ordered ZnSe0.5Te0.5 (space group R3m), +1.5% biaxial strain in (0001), no Poisson relaxation | PET-OMat-S (machine-learned potential) | lowest Γ-point phonon frequency excluding acoustic modes (imaginary reported as negative) 43.49 1/cm
CdF2 (cadmium(II) fluoride), free-standing 2D crystal, uniaxial ε = +3.2% along the shortest lattice translation | PBEsol | me* 0.55 m_e
InGa2Sb3 (space group C222) | PET-OMat-S+D3(BJ) (machine-learned potential) | enthalpy of formation -0.06 eV/atom
cesium silver antimony chloride double perovskite | PBEsol | lowest Γ-point phonon frequency excluding acoustic modes (imaginary reported as negative) 18.58 1/cm | mean electronic dielectric constant ε∞ 4.845 | long-wavelength index of refraction (isotropic average) 2.201 | birefringence (ne − no) 0.000
LaBiAl2O6 (space group P4/mmm) | r2SCAN (remark: doubtful) | me* 0.44 m_e
tetragonal hafnia | HSE06@PBE | calculated E_gap 6.48 eV; vs lab value: HfO2 (phase not stated): band gap 5.5 eV
ordered GaAs0.2Sb0.8 (space group I-4m2), +2% biaxial strain parallel to (110) | MACE-MPA-0 (machine-learned potential) | average volume per atom 29.1 Å^3/atom
GdScO3 (space group P3m1) | MACE-MPA-0 (machine-learned potential) | C11 222.0 GPa | C12 142.7 GPa | C13 92.63 GPa | C33 161.9 GPa | C44 70.06 GPa
ScInO3 (space group R32), +1% biaxial strain parallel to (0001) | mBJ (remark: doubtful: the differences between the cells may be largely numerical noise or rounding) | me* 0.48 m_e
Si2As2O (space group Cmc21) | PBE | hole effective mass (harmonic mean over directions) 0.611 m_e
CuSnCd2Se4 (space group C2/m), under 12 GPa | r2SCAN | N(E) within ~0.2 eV of EF 0.254 states/eV per atom
IrSi (iridium monosilicide) (space group P213) | r2SCAN | GH 94.21 GPa | Young's modulus (Voigt–Reuss–Hill average) 253.1 GPa | C11 389.0 GPa | C12 209.6 GPa | C44 97.33 GPa
MoSSe (space group P-6m2), under 3 GPa | PET-OMAD-S+D3(BJ) (machine-learned potential) | average volume per atom 16.8 Å^3/atom
GdScSi4 (space group I-4m2) | PBEsol | total magnetic moment per atom 1.14 Bohr magnetons per atom
CaZrCd4Sb4 (space group P2/m) | PBE (remark: doubtful) | N(E) within ~0.2 eV of EF 0.346 states/eV per atom
AuCuIn2O4 (space group C2/m), under uniaxial strain of -2.4% in the [100] direction | PBEsol | average volume per atom 14.1 Å^3/atom
Al8C3Sn3 (space group C2/m) | PBE | average volume per atom 18.0 Å^3/atom
MoNb (space group P4/mmm), lattice parameters set to MoNi values | PBE | average electron speed at the Fermi level 4.778 10⁵ m/s | direction-averaged ωp 10.42 eV | basal-plane Drude plasma energy ħω_p 10.25 eV | Drude plasma frequency for light polarized along c 10.74 eV | (ρλ)_avg over directions 3.262 10⁻¹⁶ Ω m² | ρ0λ within the basal plane 3.360 10⁻¹⁶ Ω m²
YScN2 (space group Fd-3m) | PET-OMat-S (machine-learned potential) | bulk elastic modulus 170 GPa
InGaAs2 (space group Fdd2) | LDA | average volume per atom 24.8 Å^3/atom
Ba2AlNbO6 (barium aluminum niobate) (space group Fm-3m) | RPBE (remark: doubtful) | me* 1.07 m_e
Ti2CO (space group R-3m), +2% biaxial strain in the (11-20) plane, other dimensions held | LDA | N(E) within ~0.2 eV of EF 0.435 states/eV per atom
Fe3CoMn3 (space group Cm), +0.5% biaxial strain parallel to (100) | PBEsol (remark: doubtful) | maximum distance from Mn to its first-shell neighbors 2.448 Å | strain perpendicular to the (100) plane -0.478 %
Ba3Zr2Te7 (space group I4/mmm) | PET-MAD-S 1.6 (machine-learned potential) | average volume per atom 37.7 Å^3/atom